Calculated properties

When orthorhombic TiZrAl4O10 in Amm2 is calculated with DFT-LDA, the reciprocal of the direction-averaged inverse hole effective mass is 1.078 m0.

We ran mBJ on K2FeO4 in Cmcm and found that its net magnetization is 0.29 μB per atom.

We ran r2SCAN meta-GGA on trigonal RhSrO6Cl in P312 (remark: doubtful: two programs disagree under PBEsol) and found that its heat of formation is -0.78 eV/atom.

We ran DFT-LDA on orthorhombic Ag3Pt3La2 in Amm2 and found that its heat of formation is -0.52 eV/atom.

When D022 niobium trialuminide ((110) plane strained biaxially by +2%, remaining dimensions unchanged) is calculated with revTPSS, the electronic density of states near the Fermi level (within about 0.2 eV) is 0.169 states/eV per atom, the average vF is 2.847 10⁵ m/s, the elastic strain energy is 13.05 meV atom⁻¹ and the half-trace of the in-plane stress tensor (compression negative) is 6.455 GPa.

When orthorhombic PtLa4Se3 in Cmmm (+1% [010] uniaxial strain, lateral dimensions fixed) is calculated with PET-OMAD-S (machine-learned potential), the elastic strain energy is 0.899 meV atom⁻¹ and the axial stress under uniaxial loading (tensile positive) is 1.036 GPa.

We ran PET-MAD-S 1.6 (machine-learned potential) on rhombohedral CdPb6STe6 in R3m (-0.5% (0001) biaxial strain) and found that its elastic strain energy is 0.271 meV atom⁻¹ and its half-trace of the in-plane stress tensor (compression negative) is -0.281 GPa.

We ran OFR2 on FeRh2Al3 in P4/mmm (+5.4% shear strain between [100] and [001]) and found that its electronic density of states near the Fermi level (within about 0.2 eV) is 0.435 states/eV per atom, its elastic strain energy is 15.15 meV atom⁻¹ and its shear stress τ is 7.152 GPa.